Calculated properties

| Crystal | System | Method | Remark | Result |
|---|---|---|---|---|
| Mo(NMe2)4 adsorbed on β-Si3N4(0001) with 6.0 NH2 and 6.0 NH per nm² | coverage 0.67 per nm², intact | HSE06-D3//r2SCAN+rVV10 | not checked against measurements | Ead (negative values indicate attraction to the surface) -0.71 eV |
| AsMe3 adsorbed on α-cristobalite SiO2(101) with 4.9 single silanols per nm² | intact molecule, surface coverage 0.61 nm^-2 | ωB97M-V//r2SCAN+rVV10 | the same calculation in r2SCAN+rVV10 missed its lab check | Ead (negative values indicate attraction to the surface) -0.56 eV |
| MoCl5 adsorbed on the Mo(110) surface precovered with 3.6 × 10^14 CH3/cm² | surface cell area 1.12 nm² | optB88-vdW//rev-vdW-DF2 | the same calculation in rev-vdW-DF2 missed its lab check on clean surfaces; a bond is so stretched that an adsorbate may be little more than its pieces; an adsorbed state may be short-lived; it may split as it lands | adsorption energy, with more negative values meaning stronger binding -6.26 eV; ΔΔE_ads vs. clean surface (positive = weaker binding) -0.09 eV |
| Ir(CH2CHCH2)(CH2CCH2)(ads) on Ir(111) | - | rev-vdW-DF2 | - | shortest Ir-Ir bond length at the adsorbate/surface interface 2.51 angstrom; d(C_ads–Ir_surf), shortest 2.02 angstrom; maximum Ir-C bond length within the adsorbate 2.20 angstrom; longest intra-adsorbate C-C bond length 1.49 angstrom |
| dissociative ionization of gas-phase AsH3 by electron impact to give AsH2⁺ + H + 2e⁻ | - | ωB97M-V//ωB97X-D3(BJ) | - | thermochemical threshold Eth(0 K) 12.41 eV |
| interstitial fluorine in amorphous gallium zinc oxide (Ga:Zn = 2:1) | fluoride site in the -1 state, F–cation distances 1.83 Å (Ga) and 2.28 Å (Zn), EF at the CB edge, ref. ½F2 | HSE06 | a learned potential made the glass; not checked against measurements; one site in one model | defect formation energy E^f[X^q] for q = -1 -3.78 eV |
| the reaction SiHF2* → SiHF* + F* on Si-terminated CoSi2(111) | - | harmonic transition-state theory on optB88-vdW//rev-vdW-DF2 | the same calculation in rev-vdW-DF2 missed its lab check on barriers | log10(k1/s⁻¹), forward step, T = 200 °C 7.2; log10(k1/s⁻¹), forward step, T = 300 °C 8.1; log10(k1/s⁻¹), forward step, T = 400 °C 8.8; lg(k_rev/s⁻¹) at 300 °C, site-normalised, unit coverages 10.4 |
| Si(100)-(2×1), with one NH2 and one H on each dimer, and every NH2 on the same side of the row | recoil ejection of Si(NH2) from the surface, kick along the outward normal to the group Si(NH2) as a whole, which has 3 Si-Si bonds to the surface and whose Si lies 2.25 Å below the highest atom, 1.18 nm² cell at 0 K, one trajectory after a recoil of 8.5 eV | r2SCAN molecular dynamics | - | backward pull on the Si(NH2) unit 8.71 fs into the trajectory 3.46 eV/Å; backward pull on the Si(NH2) unit 17.71 fs into the trajectory 4.59 eV/Å; backward pull on the Si(NH2) unit 29.71 fs into the trajectory 3.12 eV/Å; backward pull on the Si(NH2) unit 44.71 fs into the trajectory 0.92 eV/Å; backward pull on the Si(NH2) unit 62.31 fs into the trajectory 1.13 eV/Å; backward pull on the Si(NH2) unit 82.21 fs into the trajectory 1.01 eV/Å |